First-principles data

Within GGA-PBE, a nanosheet of BiSc<sub>3</sub>Se<sub>2</sub>Te<sub>3</sub>S (remark: doubtful) is found to have an EA of 5.00 eV.
Within PBE+D3(BJ), a sheet of BaSr3F4I4 (remark: doubtful) is found to have an EA of 2.32 eV.
Within RPBE, a sheet of 2H-WTe2 [P63/mmc] (1 layer) is found to have an EA of 3.45 eV.
Within HSE, the (001) surface of LiAlO2 [P41212] (4.7 Å film) is found to have an EA of 2.16 eV.
Within GGA-PBE, the Ge<sub>2</sub>N<sub>2</sub>O(0 1 0) surface [Cmc2<sub>1</sub>] (d<sub>slab</sub> = 8.8 Å) is found to have an EA of 5.02 eV.
A nanosheet of molybdenum(VI) oxide-II (1 ML) was studied in HSE06@PBE, where its EA equals 6.34 eV. Measurements on MoO3 (Pnma) find an electron affinity of 6.4 eV.
Within PBE+D3, the (100) surface of InGa2Al2P5 [Imm2] (7.8 Å film) is found to have an EA of 4.11 eV.
A nanosheet of 3R-molybdenum disulphide (4 layers thick) was studied in PBE+D3(BJ) (remark: doubtful), where its EA equals 4.41 eV. As measured, MoS2 (P63/mmc) has an electron affinity of 4 eV.
Within rev-vdW-DF2, a nanosheet of CdPTe<sub>3</sub> [R-3] (1 ML) is found to have an EA of 4.54 eV.
the CaYAsS(1 1 0) surface [P4/mmm] (d<sub>slab</sub> = 11.4 Å) was studied in GGA-PBE, where its EA equals 3.62 eV.
Within SCAN, a sheet of Zr2SnPtS8 [C2/m] (2 layers) is found to have an EA of 5.38 eV.
The (11-20) surface of Ga3AlP3As [R3m] (9.7 Å film) was studied in SCAN, where its EA equals 4.43 eV.
the Cs<sub>5</sub>RbCl<sub>6</sub>(10-10) surface [P-3m1] (d<sub>slab</sub> = 12.6 Å) was studied in GGA-PBEsol, where its EA equals 2.08 eV.
Within r²SCAN, the ordered CdS<sub>0.5</sub>Se<sub>0.5</sub>(11-20) surface [R-3m] (d<sub>slab</sub> = 3.9 Å) is found to have an EA of 4.19 eV.
Within GGA-PBE, the ordered Mg<sub>0.25</sub>Zn<sub>0.75</sub>O(11-20) surface [R3m] (d<sub>slab</sub> = 4.8 Å) is found to have an EA of 3.81 eV.
The (11-20) surface of In2NP [P3m1] (5.8 Å film) was studied in HSE, where its EA equals 4.41 eV.